| compound | space group | method | result |
|---|---|---|---|
| Mg5Pd2AuIn2 | P4/mbm | r2SCAN | volume-specific absorption cross-section σ_abs/V of a small sphere in H₂O (400–700 nm) 14 μm²/μm³; volume-specific absorption cross-section σ_abs/V of a small sphere in H₂O (700–1350 nm) 1.6 μm²/μm³ |
| potassium peroxide (K2O2) | Immm | HSE06 | calculated smallest valence-to-conduction band separation at the same k-point 4.06 eV; calculated band gap with SOC 3.91 eV |
| Tl2PaU2Se6 | C2/m | r2SCAN+rVV10 shifted to the HSE06 gap | refractive index na at 589 nm 2.16; b-axis refractive index at 589 nm 2.19; index of refraction at 589 nm for light polarized perpendicular to the ab-plane 2.77 |
| C6H18Br4N2Po | Cc | r2SCAN+rVV10 | average QTAIM charge of N -1.11 e; average QTAIM charge of H 0.18 e; average QTAIM charge of C 0.10 e; average QTAIM charge of Po 0.81 e; average QTAIM charge of Br -0.59 e |
| CaLaYAg | P4mm | r2SCAN | saturation magnetisation μ_0M_s 0.002 T; spin polarization at the Fermi level 3 % |
| Mg15Hf | P-6m2 | r2SCAN | plasma frequency 3.72 eV; Fermi-surface rms average of vF 5.13 ×10⁵ m/s; product of resistivity and mean free path 20.9 ×10⁻¹⁶ Ω m²; minimum plasma frequency 2.87 eV; maximum plasma frequency 4.08 eV; resistivity × MFP along the best axis 17.7 ×10⁻¹⁶ Ω m² |
| KMoO2F3 | Imma | r2SCAN + spin-orbit coupling | SOC-induced valence-band spin splitting 0.00 meV; α (VB spin splitting) 0.00 eV Å; conduction-electron spin splitting 0.00 meV; spin-splitting parameter α of the conduction band 0.00 eV Å |
| NH4Sb(PO4)F·H2O | P-1 | r2SCAN+rVV10 | Sb 5p PDOS per atom integrated over occupied states 1.4; centre of gravity of the occupied Sb 5p states with respect to the top of the valence band -4.28 eV; P 3p PDOS per atom integrated over occupied states 1.1; centre of gravity of the occupied P 3p states with respect to the top of the valence band -5.72 eV; O 2p PDOS per atom integrated over occupied states 5.0; centre of gravity of the occupied O 2p states with respect to the top of the valence band -3.73 eV |